First-principles data

1. tetragonal TiAg$_{3}$Zn$_{12}$ intermetallic (#123), cadmium atom occupying a silver lattice site (site 1 of 2), 1 in 6: r2SCAN density of states within about 0.4 eV of the Fermi energy 0.296 states/eV per atom
2. WPdAu3 (Cm): PBEsol density of states within about 0.4 eV of the Fermi energy 0.842 states/eV per atom, excess enthalpy over a mechanical mixture of I4/m WPd$_{4}$ and I4/m WAu$_{4}$ -55.77 meV per atom
3. tetragonal Hf$_{2}$Ir$_{2}$CoNiAl$_{2}$ (#115): optB88-vdW density of states within about 0.4 eV of the Fermi energy 0.525 states/eV per atom, degree of spin polarisation around E$_{F}$ 9.44 %, largest on-site spin moment 1.006 μ_B
4. tetragonal Ca$_{5}$Ge$_{3}$ (calcium germanide) (#140): r2SCAN (remark: doubtful: the average over energy may be far from the value at the Fermi level itself, and can even change the other way) density of states within about 0.4 eV of the Fermi energy 0.472 states/eV per atom
5. tetragonal LuPd$_{2}$Si$_{2}$ (lutetium palladium silicide) (#139), copper atom occupying a palladium lattice site, 1 in 10: r2SCAN density of states within about 0.4 eV of the Fermi energy 0.424 states/eV per atom
6. triclinic AuTeH (#2), neutral gold-site vacancy (2-fold site), 36-atom cell: rVV10 density of states within about 0.4 eV of the Fermi energy 0.170 states/eV per atom
7. tetragonal LaNbPO (#129), sulfur atom occupying an oxygen lattice site, 1 in 8: mBEEF density of states within about 0.4 eV of the Fermi energy 0.354 states/eV per atom
8. rhombohedral SnZnGe$_{2}$O$_{6}$ (#146), neutral tin-site vacancy, 40-atom cell: LDA density of states within about 0.4 eV of the Fermi energy 0.030 states/eV per atom
9. TaSn3SSe7 (P3m1), Br substituting for S, 1 in 4: rVV10 density of states within about 0.4 eV of the Fermi energy 0.330 states/eV per atom
10. gupeiite (triiron silicide), ruthenium atom occupying a silicon lattice site, 1 in 8: r2SCAN+rVV10 density of states within about 0.4 eV of the Fermi energy 0.745 states/eV per atom, degree of spin polarisation around E$_{F}$ -39.93 %, net spin magnetisation per cell 55 μ_B, largest on-site spin moment 2.672 μ_B
11. tetragonal SrIrCoSi$_{2}$ (strontium iridium cobalt silicide) (#119), rhodium atom occupying a cobalt lattice site, 1 in 5: LDA density of states within about 0.4 eV of the Fermi energy 0.426 states/eV per atom
12. trigonal ordered HfSe$_{1.5}$Te$_{0.5}$ (#156), neutral tellurium-on-selenium antisite defect (site 6 of 6), 36-atom cell: r2SCAN+D3(BJ) density of states within about 0.4 eV of the Fermi energy 0.172 states/eV per atom